DFT results

| formula | space group | case | theory | remark | result |
|---|---|---|---|---|---|
| Ca-Ru-Ga compound CaRuGa2 | R-3m, No. 166 | (11-20) facet, 10.5 Å film | r²SCAN | - | calculated electronic band gap 0.00 eV |
| strontium thallium indium iodide (Sr2TlInI6) | R3, No. 146 | neutral missing iodine atom (site 1 of 2), 30-atom cell | PBEsol | - | total magnetic moment per cell 1 μB; maximum site-projected spin moment 0.083 μB |
| strontium scandium bismuth oxide (Sr2ScBiO6) | R-3, No. 148 | - | PBEsol | doubtful | harmonic average of the effective mass of holes over crystal directions 2.702 mₑ |
| beryllium mercury lead sulfide (BeHgPb2S4) | P-42m, No. 111 | - | r²SCAN | - | onset energy of strong light absorption (abs. coeff. 10/μm) 1.801 eV; optical reflectivity at a wavelength of 589 nm 30.36 %; real refractive index (589 nm) 3.140; Im(ñ) at 589 nm 0.946; real refractive index (193 nm) 1.437; Im(ñ) at 193 nm 1.569 |